Simulation summary

| compound | system | functional | remark | E_ZPL (electron capture, initial charge 0) [eV] | reorganization energy for electron capture by the q = 0 defect [eV] | average vibrational quantum for electron capture by a centre of charge 0 [meV] | lower-bound Huang-Rhys factor for capture of an electron by the defect with charge 0 | classical barrier for nonradiative electron capture in the 0 charge state [eV] | emission peak energy for radiative electron capture in charge state 0 [eV] |
|---|---|---|---|---|---|---|---|---|---|
| zincospiroffite (Zn2Te3O8) | Sm substitutional on Te (Sm_Te), crystallographic site 8f, atomic coordinates (0.14, 0.2, 0.05) | r2SCAN with HSE06 band edges | further charges may be stable | 3.38 | 1.10 | 41 | 27.2 | 1.17 | 2.27 |